Calculated properties

Q: What does DFT (PBEsol) give for Ti5InGa2 [I4/mcm]?
A: The N(E) within ~0.4 eV of E_F is 1.271 states/eV per atom.

Q: What does WC give for the Sc_Sr defect (13-fold site) in ordered Ba2.5Sr2.5Mg [C2/m] (1 out of 15)?
A: The N(E) within ~0.4 eV of E_F is 1.286 states/eV per atom.

Task: estimate the DD-r2SCANH result for the neutral Ar_i defect in Cu2CaSiS4 [I-42m] (cell size N_atoms = 32).
Answer: calculated largest spacing between adjacent energy levels near the Fermi level 2.849 eV and calculated occupied-unoccupied gap 2.849 eV

Task: estimate the optB88-vdW result for RbSbS2 [P-1] (remark: doubtful: it includes the strain energy of another functional's geometry).
Answer: ΔH_f -0.88 eV/atom

Q: What does DFT-LDA give for the (110) surface of MoRh2Zn [P4/mmm] (3.9 Å film)?
A: The N(E) within ~0.2 eV of E_F is 1.212 states/eV per atom.

Q: What does DFT (PBEsol) give for a neutral Pb interstitial in MgPb3SnS5 [Cm] (30-atom cell, from the pure elements)?
A: The defect formation enthalpy ΔH_f is 2.51 eV.

Task: estimate the DFT (r2SCAN) result for Ni substituting for Fe in YFe2SiP [I4mm] (1 in 10).
Answer: substitutional energy -0.73 eV

Q: What does DFT (PBEsol) give for Co substituting for Cu in Y3Cu4Si4 [C2/m] (1 in 12)?
A: The length of lattice vector a is 7.660 Å, the b lattice parameter is 13.49 Å, the cell length c is 4.081 Å, the mean dopant–neighbour distance over the 5 closest atoms is 2.421 Å and the relative change in volume per atom is -0.487 %.